First-principles data

| Compound | System | Functional | Height of its centre of mass above the sheet's mid-plane [Å] | COM-to-defect-center distance projected onto the sheet plane [Å] | Molecular Bader charge [e] | Minimum distance between C of the molecule and H of the sheet [Å] | Shortest distance from the molecule's H to the sheet's H [Å] | Longest C-H bond length in the molecule [Å] |
|---|---|---|---|---|---|---|---|---|
| one CH4 molecule on free-standing monolayer h-BN with a ten-atom hole (two fused rings) whose 8 rim atoms each carry one H | the relaxed defect's two sides differ, and one is called the upper, in its physisorption well on the way out below | r2SCAN+rVV10 | -2.03 | 0.17 | 0.00 | 2.78 | 2.40 | 1.091 |